r2SCAN+rVV10 run on NaMnCl4 [P2/c] finished: bulk modulus B = 27 GPa
DFT-r2SCAN run on matlockite-type PbBrF finished: bulk modulus B = 38 GPa
DFT-r2SCAN run on Co-Zn compound CoZn₄ [P2₁3, #198] finished: bulk modulus B = 110 GPa
r2SCAN+rVV10 run on molybdenum fluoride (MoF₆) [Pnma, #62] finished: bulk modulus B = 15 GPa
r2SCAN+rVV10 run on Sr2CaAs2 [Ibam] finished: bulk modulus B = 39 GPa
DFT-r2SCAN run on strontium tantalum oxide (Sr₃Ta₄O₁₂) [Im3̄, #204] finished: bulk modulus B = 193 GPa
DFT-r2SCAN run on TbFe6Ge6 [Immm] finished: bulk modulus B = 129 GPa
DFT-r2SCAN run on tantalum vanadium silicide (Ta₂V₃Si) [P6₃/mmc, #194] finished: bulk modulus B = 206 GPa
DFT-r2SCAN run on uranium zirconium carbide (UZrC₂) [R3̄m, #166] finished: bulk modulus B = 167 GPa
DFT-r2SCAN run on yttrium zirconium oxide (YZr₅O₁₂) [P1, #1] finished: bulk modulus B = 197 GPa
r2SCAN+rVV10 run on Bi12TiO20 [I23] finished: bulk modulus B = 67 GPa
DFT-r2SCAN run on Zr-Tc-In compound Zr₂TcIn [Fm3̄m, #225] finished: bulk modulus B = 142 GPa
r2SCAN+rVV10 run on Ti10Sn3Sb3 [P-62m] finished: bulk modulus B = 118 GPa
r2SCAN+U run on Mg4W2O9 [C2/c] finished: bulk modulus B = 158 GPa
DFT-r2SCAN run on Nd-Rh-Cu compound NdRhCu [Imma, #74] finished: bulk modulus B = 121 GPa
r2SCAN+rVV10 run on BiHg2I2 [P-1] finished: bulk modulus B = 17 GPa